DFT results

Y6Ga2Al (No. 62), wavelength: 555, thickness: 200 / r²SCAN, for the best-conducting or the mean polarisation (remark: above a zero of ε1 at 0.16 eV that is too damped to count) / first plasmon energy E_p (best-conducting or mean polarisation) 13.11 eV
In5Bi3 (No. 140) / r²SCAN, for the best-conducting or the mean polarisation / first plasmon energy E_p (best-conducting or mean polarisation) 11.75 eV
ZrNbC2 (No. 141) / r²SCAN, for the best-conducting or the mean polarisation (remark: above a zero of ε1 at 1.67 eV that is too damped to count) / first plasmon energy E_p (best-conducting or mean polarisation) 16.91 eV
TmTaB4 (No. 191) / r²SCAN, for the best-conducting or the mean polarisation (remark: above a zero of ε1 at 0.99 eV that is too damped to count) / first plasmon energy E_p (best-conducting or mean polarisation) 21.42 eV
Zr5Ge4 (P41212) / r²SCAN, for the best-conducting or the mean polarisation (remark: above a zero of ε1 at 0.95 eV that is too damped to count) / first plasmon energy E_p (best-conducting or mean polarisation) 17.88 eV
BiIn4Te3 (No. 139), wavelength: 633, thickness: 10 / r²SCAN+rVV10, for the best-conducting or the mean polarisation (remark: above a zero of ε1 at 1.38 eV that is too damped to count) / first plasmon energy E_p (best-conducting or mean polarisation) 14.02 eV
Sc2Hf2N3 (C2/m) / r²SCAN, for the best-conducting or the mean polarisation (remark: above a zero of ε1 at 3.55 eV that is too damped to count) / first plasmon energy E_p (best-conducting or mean polarisation) 16.69 eV
HfTiCN (No. 160) / r²SCAN+rVV10, for the best-conducting or the mean polarisation (remark: above a zero of ε1 at 1.91 eV that is too damped to count) / first plasmon energy E_p (best-conducting or mean polarisation) 17.71 eV